{"compound": "trigonal Cu2LaSrSb2", "space_group": "#164", "system": "(11-20) surface, thickness t = 4.4 Å", "method": "DFT (r2SCAN)", "density of states within about 0.2 eV of the Fermi level [states/eV per atom]": 0.649}
{"compound": "ZrTi4", "space_group": "I4/m", "system": "(110) surface, 13.9 Å film", "method": "DFT (PBEsol)", "density of states within about 0.2 eV of the Fermi level [states/eV per atom]": 1.502}
{"compound": "Mo4W3Nb4", "system": "(110) surface slab, about 9 Å thick, orientation given in the ordered crystal's axes, with cobalt in place of the outermost tungsten", "method": "DFT (PBEsol)", "density of states within about 0.2 eV of the Fermi level [states/eV per atom]": 0.941, "spin polarisation near the Fermi level [%]": -10.05, "largest spin moment on one atom [μB]": 0.755}
{"compound": "monoclinic In3Se2S2", "space_group": "#12", "method": "TASK", "density of states within about 0.2 eV of the Fermi level [states/eV per atom]": 0.173}
{"compound": "monoclinic Cu3NiPt2", "space_group": "#12", "system": "(110) surface, thickness t = 10.1 Å", "method": "hybrid DFT (HSE06)", "density of states within about 0.2 eV of the Fermi level [states/eV per atom]": 0.325}
{"compound": "CeSbTe", "system": "(001) surface slab, about 9 Å thick, with sulfur in place of the outermost tellurium", "method": "DFT (PBEsol)", "density of states within about 0.2 eV of the Fermi level [states/eV per atom]": 3.010, "spin polarisation near the Fermi level [%]": 88.66, "largest spin moment on one atom [μB]": 0.770}
{"compound": "tetragonal PdRu4Ti5", "space_group": "#123", "system": "(101) surface, thickness t = 9.0 Å", "method": "EV93", "density of states within about 0.2 eV of the Fermi level [states/eV per atom]": 0.838}
{"compound": "monoclinic W8Nb2Ta", "space_group": "#12", "system": "(100) surface, thickness t = 7.8 Å", "method": "DFT (r2SCAN)", "density of states within about 0.2 eV of the Fermi level [states/eV per atom]": 0.887}
{"compound": "La2NiS", "space_group": "Cmcm", "system": "(001) surface, 6.2 Å film", "method": "DFT (PBEsol)", "remark": "doubtful", "density of states within about 0.2 eV of the Fermi level [states/eV per atom]": 0.616}
{"compound": "tetragonal Al4Ni2RhIr", "space_group": "#123", "method": "DFT (PBEsol)", "density of states within about 0.2 eV of the Fermi level [states/eV per atom]": 0.405, "shear modulus (Hill average) [GPa]": 88.85, "Young's modulus (Hill average) [GPa]": 232.0, "elastic constant C11 [GPa]": 290.0, "elastic constant C12 [GPa]": 140.9, "elastic constant C13 [GPa]": 172.1}
{"compound": "MnP-type RhSb", "system": "(001) surface, thickness t = 9.5 Å", "method": "DFT-LDA", "density of states within about 0.2 eV of the Fermi level [states/eV per atom]": 0.447}
{"compound": "RuCoGa2", "space_group": "Fm-3m", "method": "DFT (r2SCAN)", "density of states within about 0.2 eV of the Fermi level [states/eV per atom]": 0.321, "mean Fermi velocity [10⁵ m/s]": 6.798}
{"compound": "monoclinic MoZr3C2N2", "space_group": "#8", "system": "(010) surface, thickness t = 8.0 Å", "method": "DFT (r2SCAN)", "density of states within about 0.2 eV of the Fermi level [states/eV per atom]": 0.390}
{"compound": "ScMoO2", "space_group": "R-3m", "system": "(11-20) surface, 7.6 Å film", "method": "r²SCAN+rVV10", "density of states within about 0.2 eV of the Fermi level [states/eV per atom]": 0.289}
{"compound": "cubic ZnPtHfMg", "space_group": "#216", "system": "(110) surface, thickness t = 9.1 Å", "method": "DFT (r2SCAN)", "density of states within about 0.2 eV of the Fermi level [states/eV per atom]": 0.548}
{"compound": "tetragonal Zn5CuAg4", "space_group": "#123", "system": "(110) surface, thickness t = 8.3 Å", "method": "hybrid DFT (HSE06)", "remark": "doubtful", "density of states within about 0.2 eV of the Fermi level [states/eV per atom]": 0.184}
{"compound": "cubic AlAu4", "space_group": "#198", "system": "(001) surface, thickness t = 13.8 Å", "method": "r²SCAN+SOC", "density of states within about 0.2 eV of the Fermi level [states/eV per atom]": 0.311}
{"compound": "orthorhombic In2Au3Pd6Sb", "space_group": "#71", "system": "(001) surface, thickness t = 19.3 Å", "method": "DFT (PBEsol)", "density of states within about 0.2 eV of the Fermi level [states/eV per atom]": 0.459}
{"compound": "tetragonal NiRb3O2", "space_group": "#136", "system": "(100) surface, thickness t = 12.5 Å", "method": "DFT (PBEsol)", "density of states within about 0.2 eV of the Fermi level [states/eV per atom]": 0.993, "spin polarisation near the Fermi level [%]": -92.78, "largest spin moment on one atom [μB]": 0.831}
{"compound": "Co4Ni", "space_group": "C2/m", "method": "rev-vdW-DF2+SOC", "density of states within about 0.2 eV of the Fermi level [states/eV per atom]": 1.116, "largest spin moment on one atom [μB]": 1.583, "largest orbital moment on one atom, in size [μB]": 0.069}
{"compound": "tetragonal Ni2PdFe2", "space_group": "#127", "system": "(100) surface, thickness t = 6.7 Å", "method": "TASK", "density of states within about 0.2 eV of the Fermi level [states/eV per atom]": 0.607, "spin polarisation near the Fermi level [%]": -58.66, "largest spin moment on one atom [μB]": 3.368}
{"compound": "LaYPd2In4", "space_group": "Amm2", "system": "(010) surface, 9.1 Å film", "method": "DFT (PBEsol)", "remark": "doubtful", "density of states within about 0.2 eV of the Fermi level [states/eV per atom]": 0.545}
{"compound": "AuCu3-type Sn3Y", "system": "(111) surface, thickness t = 10.7 Å", "method": "DFT-LDA", "remark": "doubtful", "density of states within about 0.2 eV of the Fermi level [states/eV per atom]": 0.660}
{"compound": "tetragonal Sn2Nb", "space_group": "#140", "system": "(100) surface, thickness t = 10.3 Å", "method": "DFT-LDA", "density of states within about 0.2 eV of the Fermi level [states/eV per atom]": 0.959}